formula; symmetry; case; theory; remark; result
wurtzite beryllium oxide; -; O vacancy defect, total spin moment of 1 μB in the -1 charge state and 0 μB in the -2 charge state; DD-r2SCAN; "one charge is never the lowest (negative U); a lower electronic state was found; such values missed their lab check"; emission bandwidth at 0 K for hole capture by a center of charge -2 0.73 eV
cubic carbon (C); Fd-3m, no. 227; Li substitutional, total spin moment of 1 μB in the -2 charge state and 0 μB in the -3 charge state; DD-r2SCAN; "an unsure charge correction; such values missed their lab check"; "emission FWHM at 0 K for electron capture in charge state -2 0.34 eV; emission bandwidth at 0 K for hole capture by a center of charge -3 0.28 eV"